Calculated properties

At the r2SCAN+U level, ilmenite-type manganese metagermanate [R-3, #148] shows an enthalpy of formation of -2.00 eV atom⁻¹.
According to r²SCAN, TiFeCoGe [F-43m, #216] has a net magnetization of 0.00 Bohr magnetons per atom.